Calculations on the capture of a free electron by vapor-phase HfCl3(NH3) with dissociation to HfCl3⁻ + NH3 with ωB97M-V//ωB97X-D3(BJ) (remark: not checked against measurements) yield a 0 K thermochemical threshold energy of -0.31 eV.
Calculations on the gas-phase dissociative ionization e⁻ + InCl2(NEtMe) → InCl(NEtMe) + Cl⁺ + 2 e⁻ with r2SCAN-D4//ωB97X-D3(BJ) (remark: not checked against measurements) yield a 0 K thermochemical threshold energy of 16.62 eV.
Calculations on the gas-phase dissociative ionization e⁻ + HfMe(NMe2) → HfMe⁺ + NMe2 + 2 e⁻ with B2GP-PLYP-D3(BJ)//ωB97X-D3(BJ) (remark: not checked against measurements; the spin-orbit correction may lower a closed shell slightly too much) yield a 0 K thermochemical threshold energy of 10.49 eV.
With r2SCAN-D4//ωB97X-D3(BJ), we obtain for the dissociation of an isolated AlF2I molecule into AlF2 and I⁻ upon capture of a free electron (remark: not checked against measurements) a 0 K thermochemical threshold energy of 0.40 eV.
With ωB97M-V//ωB97X-D3(BJ), we obtain for loss of a neutral Co atom on electron ionization of gaseous Co(NO) to leave NO⁺ and 2 free electrons (remark: not checked against measurements; the double hybrid and the other functionals disagree; a ground state's spin is unsure; spin-contaminated; lacks the spin-orbit correction) a 0 K thermochemical threshold energy of 10.60 eV.
With PBE0-D3(BJ)//ωB97X-D3(BJ), we obtain for the gas-phase ion-pair formation e⁻ + ZrCpCl → ZrCp⁺ + Cl⁻ + e⁻ (remark: not checked against measurements) a 0 K thermochemical threshold energy of 7.43 eV.
Calculations on the dissociation of an isolated SnF3(NH2) molecule into SnF2(NH2) and F⁻ upon capture of a free electron with ωB97M-V//ωB97X-D3(BJ) (remark: not checked against measurements) yield a 0 K thermochemical threshold energy of 1.31 eV.
Calculations on the gas-phase dissociative ionization e⁻ + SeMe(SiH3) → SeMe⁺ + SiH3 + 2 e⁻ with CCSD(T)//ωB97X-D3(BJ) (remark: not checked against measurements) yield a 0 K thermochemical threshold energy of 11.96 eV.
With r2SCAN-D4//ωB97X-D3(BJ), we obtain for the gas-phase dissociative ionization e⁻ + SiMeBr → SiMe⁺ + Br + 2 e⁻ (remark: not checked against measurements) a 0 K thermochemical threshold energy of 11.03 eV.
With r2SCAN-D4//ωB97X-D3(BJ), we obtain for the gas-phase ion-pair formation e⁻ + Hf(NH2)2(NMe2)2 → Hf(NH2)(NMe2)2⁺ + NH2⁻ + e⁻ (remark: not checked against measurements) a 0 K thermochemical threshold energy of 9.29 eV.
Calculations on the gas-phase dissociative electron attachment e⁻ + HfCp(NMe2)2 → HfCp(NMe2) + NMe2⁻ with B2GP-PLYP-D3(BJ)//ωB97X-D3(BJ) (remark: not checked against measurements) yield a 0 K thermochemical threshold energy of 3.62 eV.
Calculations on the gas-phase dissociative ionization e⁻ + AlMeI → AlMe + I⁺ + 2 e⁻ with B2GP-PLYP-D3(BJ)//ωB97X-D3(BJ) (remark: not checked against measurements) yield a 0 K thermochemical threshold energy of 12.49 eV.
With r2SCAN-D4//ωB97X-D3(BJ), we obtain for the gas-phase reaction e + Co(O)H → CoO + H⁺ + 2e (remark: not checked against measurements) a 0 K thermochemical threshold energy of 16.14 eV.
With r2SCAN-D4//ωB97X-D3(BJ), we obtain for the gas-phase dissociative electron attachment e⁻ + ZrCl3(OiPr) → ZrCl3 + OiPr⁻ (remark: not checked against measurements) a 0 K thermochemical threshold energy of 3.28 eV.
With B2GP-PLYP-D3(BJ)//ωB97X-D3(BJ), we obtain for dissociative electron attachment to gas-phase NbI producing Nb⁻ and I (remark: not checked against measurements; includes a large, rough spin-orbit shift; an atom's spin-orbit lowering may be too small) a 0 K thermochemical threshold energy of 2.67 eV.
With CCSD(T)//ωB97X-D3(BJ), we obtain for the gas-phase reaction e + SiH2ClI → SiHClI + H⁺ + 2e (remark: not checked against measurements) a 0 K thermochemical threshold energy of 17.40 eV.
Calculations on the gas-phase dissociative electron attachment e⁻ + tmeda → CH3NCH2CH2N(CH3)2 + CH3⁻ (parent molecule: tetramethylethylenediamine) with r2SCAN-D4//ωB97X-D3(BJ) (remark: not checked against measurements) yield a 0 K thermochemical threshold energy of 2.98 eV.
Calculations on the gas-phase dissociative ionization e⁻ + GaH2Me → GaHMe⁺ + H + 2 e⁻ with B2GP-PLYP-D3(BJ)//ωB97X-D3(BJ) (remark: not checked against measurements) yield a 0 K thermochemical threshold energy of 9.73 eV.
With ωB97M-V//ωB97X-D3(BJ), we obtain for the gas-phase dissociative electron attachment e⁻ + SiHEt → SiEt⁻ + H (remark: not checked against measurements) a 0 K thermochemical threshold energy of 2.50 eV.
Calculations on dissociative electron attachment to gas-phase V(OH) giving V⁻ + OH with CCSD(T)//ωB97X-D3(BJ) (remark: not checked against measurements) yield a 0 K thermochemical threshold energy of 3.99 eV.
With PBE0-D3(BJ)//ωB97X-D3(BJ), we obtain for the gas-phase dissociative ionization e⁻ + SeEtF → SeF⁺ + C2H5 + 2 e⁻ (remark: not checked against measurements) a 0 K thermochemical threshold energy of 12.42 eV.
With B2GP-PLYP-D3(BJ)//ωB97X-D3(BJ), we obtain for the Ru(C2H4)(CO)3⁺ + CO + 2e⁻ channel in electron ionization of gas-phase Ru(C2H4)(CO)4 (remark: not checked against measurements) a 0 K thermochemical threshold energy of 9.07 eV.
With ωB97M-V//ωB97X-D3(BJ), we obtain for the gas-phase ion-pair formation e⁻ + SiI3 → SiI2⁺ + I⁻ + e⁻ (remark: not checked against measurements) a 0 K thermochemical threshold energy of 7.22 eV.
Calculations on the dissociation of an isolated WO2F2 molecule into WOF2 and O⁻ upon capture of a free electron with ωB97M-V//ωB97X-D3(BJ) (remark: not checked against measurements) yield a 0 K thermochemical threshold energy of 5.38 eV.